Calculated properties

Calculations on the ring-opening step cyclo[CCCCCH(O)CH]* -> CCHCH(O)CCC* on the Mo(110) surface with RPBE//rev-vdW-DF2 yield a reaction barrier measured from the adsorbed reactant of 0.48 eV.
With RPBE//rev-vdW-DF2, we obtain for the reaction Ru(tmm)(CO)3* → Ru(CH2C(CH)CH2)(CO)3* + H* on Ru(0001) precovered with 3.8 NH per nm² (1.59 nm² cell, tmm: trimethylenemethane) (remark: an adsorbed state may be short-lived) a reaction barrier measured from the adsorbed reactant of 0.50 eV.